Calculated properties

Within AM05, monoclinic BaSrLa2I10 [#5] is found to have a volume of 39 Å³ per atom. Within MACE-MPA-0+D3(BJ) (machine-learned potential), monoclinic AsSeCl [#11] is found to have a shear modulus (Hill average) of 8.44 GPa, a Young's modulus (Hill average) of 22.27 GPa and a Poisson's ratio (Hill average) of 0.319. cubic Cu2O [#225] was studied in r2SCAN, where its lowest optical phonon at the zone centre (negative if imaginary) equals -318.9 cm⁻¹. Within HSEsol, tetragonal Na2CuPS4 [#121] is found to have a mean electron effective mass of 0.59 electron masses. Within MACE-MPA-0 (machine-learned potential), tetragonal Sc4HfZrIn2 [#139] is found to have a formation energy of -0.2 eV per atom. Within r2SCAN, rhombohedral BaRhAg2 [#160] is found to have a resistivity from phonons at 300 K (in the basal plane) of 8.802 μΩ cm, a resistivity from phonons at 300 K (along c) of 55.77 μΩ cm, an electron-phonon coupling constant λ of 0.194 and an electrons' mean free path at 300 K of 14.09 nm. rhombohedral NaLi2As [#160] was studied in HSE06, where its calculated smallest direct gap equals 0.947 eV. Within SevenNet-0 (machine-learned potential), rhombohedral TiTa2VC3 [#160] (remark: doubtful: the cell is unstable against strain in DFT) is found to have an elastic constant C44 of 98.26 GPa, a Poisson's ratio (Hill average) of 0.290, a longitudinal speed of sound in a polycrystal of 5.577 km/s, a transverse speed of sound in a polycrystal of 3.033 km/s and an elastic Debye temperature of 442.4 K.